Cr1 Ga3 Pt12 [P4/mmm] by DFT (r2SCAN) => Ga 4p orbital occupancy per atom 2.1, Ga 4p-band center vs. EF (occupied states) -5.03 eV
Bi6 Pb1 Te10 [R3̄m] by r2SCAN+rVV10 => Pb 6s orbital occupancy per atom 1.9, lead 6s band centre (filled states only, valence band top at zero) -7.73 eV, Pb 6p orbital occupancy per atom 1.8, Bi 6s orbital occupancy per atom 2.0, bismuth 6s band centre (filled states only, valence band top at zero) -10.88 eV, Bi 6p orbital occupancy per atom 2.6